Computed values

Compound; Space group; Theory; Average distance d_avg from Y to the 9 nearest atoms [Å]; Average distance d_avg from La to the 9 nearest atoms [Å]
LaYAg2Te4; P21; HSE; 3.332; 3.381